First-principles data

Compound, Symmetry, Case, Functional, Remark, Result
TaW3Se5Te3, "P3m1, no. 156", "arsenic-on-selenium substitution (site 1 of 5), 1 out of 15", PET-OMAD-S (machine-learned potential), doubtful: it includes the strain energy of another functional's geometry, energy of substitution 1.13 eV
NbWMo2Co12, Imm2, "neutral Co vacancy (site 2 of 6), 32-atom cell, from the pure elements", r²SCAN, doubtful, E_f 1.85 eV
Nb5Ir4Pd(110) surface, "P4/mmm, no. 123", t_film = 6.0 Å, LDA, -, workfunction 4.17 eV
Pd7Cu4Ga, P-3m1, "(10-10) surface, 7.3 Å film", HISS, -, workfunction 4.91 eV
TlCl2Br, "Cm, no. 8", -, rVV10, -, average volume per atom 30.1 A^3/atom
Zn2Si2As3P, C2, -, PBEsol, -, "theoretical density 4.444 g/cm³; average nearest-neighbour interatomic distance 2.326 angstrom; lattice constant a 12.10 angstrom; unit-cell parameter b 5.544 angstrom; unit-cell edge length c 5.523 angstrom; ∠(a, c) of the conventional cell 116.8 °"
CrB-type SrGe(001) surface, -, t_film = 14.5 Å, r²SCAN, -, calculated bandgap energy 0.00 eV
AgGa2AsSe2(100) surface, "I-4m2, no. 119", t_film = 10.0 Å, MACE-MPA-0 (machine-learned potential), -, surface formation energy 0.37 J m-2